Calculated properties

An O vacancy (charge 0; 0.6 Å into the amorphous SiO2 from the interface; nearest its centre are Si at 1.3 Å, Si at 1.5 Å and O at 2.3 Å) in a stack of 4H-SiC(11$\bar{2}$0) with an overlayer of SiO$_2$ was studied in PBEsol on HSE06 geometries (remark: atoms' shifts narrowly missed their lab check; one small model of the interface), where its defect-induced C 1s core-level binding energy shift (initial-state approximation, single atom at 2.9 Å from the defect centre, lower-valued of 2 groups there) equals -0.04 eV, its initial-state C 1s core-level shift (CLS) in binding energy due to the defect for a single atom at 2.9 Å from its centre (higher in value of 2 inequivalent sites there) equals 0.18 eV, its initial-state shift in the 1s binding energy of one oxygen atom caused by the defect centered 3.0 Å away equals 0.14 eV, its initial-state shift in the 1s binding energy of one carbon atom caused by the defect centered 3.0 Å away equals -0.03 eV, its initial-state shift in the 1s binding energy of one carbon atom caused by the defect centered 3.4 Å away equals -0.02 eV and its initial-state shift in the 1s binding energy of one oxygen atom caused by the defect centered 3.4 Å away equals -0.03 eV.